Computed values

optB88-vdW//rev-vdW-DF2 predicts that the H-transfer step from adsorbed CCHCHCHO to the Ru(101̄1) surface, CCHCHCHO* → CCHCHCO* + H* (remark: not checked against measurements) has a reaction energy for separately adsorbed reactants and products of -0.35 eV. r²SCAN+rVV10//rev-vdW-DF2 gives the H-transfer step from adsorbed CH₂NH₂ to the Mo(111) surface, CH₂NH₂* → CHNH₂* + H* (remark: not checked against measurements) a reaction energy for separately adsorbed reactants and products of 0.02 eV. r²SCAN+rVV10 predicts that the reaction C-H* + RuO4 → C-(RuO4·H)* on methylated amorphous SiO₂ as a model for SiOCH, with 2.8 Si–CH₃ nm⁻² and 1.4 OH nm⁻² (simulation cell cross-section 1.45 nm²) (remark: not checked against measurements; one patch of a glass that a learned potential made; the slab may have a lower form) has a ΔE_r for forming the adsorbed products from the non-interacting reactants, with the surface annealed of -1.36 eV.